| Crystal | Symmetry | Case | observed | Method | Remark | Result |
|---|---|---|---|---|---|---|
| YbCd2 | P6_3/mmc, No. 194 | - | - | r2SCAN meta-GGA | - | Yb-projected ⟨ω_ph⟩ 68 cm^-1; Cd-projected ⟨ω_ph⟩ 91 cm^-1 |
| Tm2CdS4 thiospinel | - | at 600 K | - | r2SCAN meta-GGA | - | κ_L 3.2 W m-1 K-1; isotopically pure lattice thermal conductivity 3.2 W m-1 K-1; phonon thermal conductivity for a grain size of 100 nm 1.7 W m-1 K-1; lattice thermal diffusivity 1.9 mm²/s; volumetric heat capacity at constant volume 1.66 MJ/(m³ K); anharmonic linewidth/frequency (heat-capacity-weighted, %) 3.6 |
| In2Se3 | Imm2 | - | In2Se3 (hexagonal): density = 5.8 g/cm³ (298 K); In2Se3 (phase not stated): cohesive energy = 3.05 eV per atom (heats of formation) | r²SCAN+rVV10 | - | distance to the convex hull 14 meV/atom; cohesive energy per atom 3.34 eV/atom; ρ 5.33 g/cm3 |
| Li2IrGa | F-43m, No. 216 | free carriers (electrons) | - | r²SCAN + SOC | The undoped crystal's own electrons and holes change the coefficient by 10 μV/K or more up to 10²¹ per cm³ at 300 K, up to 10²¹ at 600 K and up to 10²¹ at 900 K, and the second set's often at heavier doping and lower temperature too. Those values hang on the overlap, and on giving electrons and holes the same relaxation time. HSE06 gives these bands no gap | thermoelectric power at 900 K and a carrier density of 1e+18 cm⁻³ -13 μV/K; thermoelectric power at 900 K and a carrier density of 1e+19 cm⁻³ -13 μV/K; thermoelectric power at 900 K and a carrier density of 1e+20 cm⁻³ -13 μV/K; thermoelectric power at 900 K and a carrier density of 1e+21 cm⁻³ -12 μV/K |
| Sr2MnTiO6 | Fm-3m, No. 225 | at 600 K | - | r²SCAN+U | - | κ_L 5.2 W m-1 K-1; isotopically pure lattice thermal conductivity 5.2 W m-1 K-1; phonon thermal conductivity for a grain size of 100 nm 4.6 W m-1 K-1; lattice thermal diffusivity 1.5 mm²/s; volumetric heat capacity at constant volume 3.39 MJ/(m³ K); anharmonic linewidth/frequency (heat-capacity-weighted, %) 5.3 |
| calcium hydroxide-II | - | - | - | r2SCAN meta-GGA | - | u_rms(Ca) along a at 298 K 0.091 angstrom; b-axis RMS displacement of Ca at 298 K 0.086 angstrom; rms thermal displacement of Ca atoms parallel to c at 298 K 0.087 angstrom; u_rms(O) along a at 298 K 0.102 angstrom; b-axis RMS displacement of O at 298 K 0.104 angstrom; rms thermal displacement of O atoms parallel to c at 298 K 0.106 angstrom |
| Sr2Ca2Bi2O | I4/mmm | - | - | r²SCAN+rVV10 | without LO-TO splitting | ω_max(Γ) 295 cm^-1 |
| La2GeS5 | P2_1/c, No. 14 | at 600 K | - | r2SCAN meta-GGA | - | κ_L 0.91 W m-1 K-1; isotopically pure lattice thermal conductivity 0.91 W m-1 K-1; phonon thermal conductivity for a grain size of 100 nm 0.77 W m-1 K-1; lattice thermal diffusivity 0.54 mm²/s; volumetric heat capacity at constant volume 1.68 MJ/(m³ K); anharmonic linewidth/frequency (heat-capacity-weighted, %) 4.6 |
| Lu2Cu2O5 | Pna2_1, No. 33 | - | - | r2SCAN meta-GGA | - | Lu-projected ⟨ω_ph⟩ 131 cm^-1; Cu-projected ⟨ω_ph⟩ 206 cm^-1; O-projected ⟨ω_ph⟩ 423 cm^-1 |
| Cu2CdSiTeS3 | Cm, No. 8 | - | - | r2SCAN meta-GGA | - | slope of the CB edge energy vs. temperature at T = 300 K in a fixed cell -0.18 meV/K; ZPR_c at fixed lattice constants -34 meV; conduction band edge shift at 300 K (fixed lattice) -72 meV |
| Lu3Y13O24 | C2 | - | - | r2SCAN meta-GGA | signs depend on the cell's orientation | piezoelectric coefficient d14 0.1 pC/N; piezoelectric coefficient d16 -0.1 pC/N; piezoelectric coefficient d21 0.0 pC/N; piezoelectric coefficient d22 0.0 pC/N; piezoelectric coefficient d23 0.1 pC/N; piezoelectric coefficient d25 0.0 pC/N |
| ScFeGe | P-62m | - | - | r2SCAN meta-GGA | - | root-mean-square displacement of Sc along one axis at 0 K 0.046 angstrom; root-mean-square displacement of Fe along one axis at 0 K 0.043 angstrom; root-mean-square displacement of Ge along one axis at 0 K 0.039 angstrom |